Computed values

Formula  Space group  Functional  Result
perovskite-type RbNbO3  Amm2, no. 38  a calculation of effective masses (r²SCAN on HSE06's structure, without spin-orbit coupling)  mean hole mass 2.11 mₑ; density-of-states mass of the electrons 0.79 mₑ; electron mass in the lightest direction 0.46 mₑ; electron mass in the heaviest direction 1.27 mₑ; electrons' distance to the next band at their edge 0.61 eV; density-of-states mass of the holes 3.70 mₑ
Sr2GeO4  P21/c, no. 14  r²SCAN, averaged at 300 K  mean hole mass 11.83 mₑ
TlLuS2  R-3m  r²SCAN, averaged at 300 K  mean hole mass 0.37 mₑ
Cs2AgGeCl5  C2/m, no. 12  r²SCAN, averaged at 300 K  mean hole mass 0.41 mₑ
defect chalcopyrite CdAl2Te4  -  r²SCAN+rVV10, averaged at 300 K  mean hole mass 0.81 mₑ
ReAlSi  C2/m, no. 12  r²SCAN+rVV10, averaged at 300 K  mean hole mass 0.31 mₑ
Si17N21  C2/m, no. 12  r²SCAN, averaged at 300 K  mean hole mass 3.62 mₑ
CaSb2O6  P63/mcm, no. 193  r²SCAN, averaged at 300 K  mean hole mass 2.34 mₑ
SrCu2GeSe4  Ama2, no. 40  r²SCAN+rVV10, averaged at 300 K  mean hole mass 1.04 mₑ
LiBiOS  P4/nmm, no. 129  r²SCAN+rVV10, averaged at 300 K  mean hole mass 0.15 mₑ
In3AsTe2I2  P3m1, no. 156  r²SCAN+rVV10, averaged at 300 K  mean hole mass 1.90 mₑ
K2SrNb2O7  I4/mmm, no. 139  a calculation of effective masses (r²SCAN on HSE06's structure, without spin-orbit coupling)  mean hole mass 3.96 mₑ; density-of-states mass of the electrons 1.17 mₑ; electron mass in the lightest direction 0.32 mₑ; electrons' distance to the next band at their edge 0.08 eV; density-of-states mass of the holes 7.51 mₑ; hole mass in the lightest direction 2.71 mₑ